DFT results

Formula, Case, Theory, Remark, "log10(equilibrium coverage) of the molecularly adsorbed species at 250 °C, as a fraction of sites and with reactions neglected"
"methyl-terminated amorphous SiO2 with residual OH (2.8 Si-CH3 and 1.4 OH per nm²), a model of SiOCH", "bis(ethylbenzene)molybdenum adsorbed, 10 Pa gas pressure, 1.45 nm² cell", transition-state theory on rev-vdW-DF2//r²SCAN+rVV10, not checked against measurements; one patch of a glass that a learned potential made; the slab may have a lower form, -7.7